DFT results

When Co2 Ge1 Ni2 Si3 (Pm) (on the lattice of Co2Pt2GeSi3) is calculated with revPBE, the calculated band-gap energy is 0.0 eV.
We ran PBE0@PBE on Ba4 Hf1 O6 (R-3c) (-0.5% biaxial strain in the (0001) plane) and found that its calculated band-gap energy is 5.4 eV.
When Ga3AlAs4 (P3m1) (+0.75% uniaxial strain along [0001]) is calculated with HSEsol, the calculated band-gap energy is 1.3 eV. As measured, Ga0.75Al0.25As (alloy, F-43m) has a band gap of 1.81 eV (film, 300 K, direct, reflectivity).
When Hf3 N8 Si3 (Pm) is calculated with MS2, the calculated direct band gap is 2.391 eV.
We ran GGA-PBE on MgCdZnO3 (P3m1) (remark: doubtful) and found that its directionally averaged hole effective mass (harmonic mean) is 1.095 m0.
We ran GGA-PBE on O6 Pb2 Sn1 Ti1 (P4/mmm) and found that its heat of formation is -1.8 eV/atom.
When Al3 Ga1 N4 (P3m1) is calculated with DFT-LDA (remark: without LO-TO splitting), the ω_max(Γ) is 824 cm-1.
When N2 Si1 W1 (P3m1) is calculated with PET-OMat-S (machine-learned potential), the minimum optical phonon frequency ω_min at the Γ point (imaginary modes negative) is 176.8 cm-1.
When C2 Hf3 Mo3 N4 (P3m1) (-0.75% biaxial strain in the (11-20) plane) is calculated with DFT-LDA, the out-of-plane strain normal to (11-20) is 0.589 %.
We ran GGA-PBEsol on O5 Sn1 W1 (Pm) (-1.2% uniaxial strain along [001]) and found that its effective mass of electrons is 0.52 m0.
We ran r²SCAN on Bi2 La1 Li1 (P4/nmm) (+0.75% uniaxial strain along [110]) and found that its mean ε_trans is -0.284 %.
When NaBiZr2O6 (R3) (+1% biaxial strain in the (10-10) plane) is calculated with GGA-PBEsol, the minimum optical phonon frequency ω_min at the Γ point (imaginary modes negative) is 108.5 cm-1, the ε∞ (isotropic average) is 5.229 and the n_avg (long-wavelength limit, mean over directions) is 2.287.
We ran SevenNet-l3i5 (machine-learned potential) on LaLuO3 (P3m1) and found that its minimum optical phonon frequency ω_min at the Γ point (imaginary modes negative) is 89.47 cm-1.
When hcp Fe (P63/mmc) (-1.5% uniaxial strain along [11-20]) is calculated with PET-OMAD-S (machine-learned potential) (remark: without LO-TO splitting), the ω_max(Γ) is 292 cm-1.
When Ni1 Pt1 Si1 (F-43m) (+3% biaxial strain in the (110) plane) is calculated with GGA-PBE, the density of states N(E) averaged over approximately EF ± 0.2 eV is 0.453 states/eV per atom and the mean magnitude of the group velocity on the Fermi surface is 6.173 10⁵ m/s.
When Ag2 Pd1 Sn1 (Pm) (-0.5% biaxial strain in the (100) plane) is calculated with r²SCAN, the cell volume per atom is 18 A^3/atom.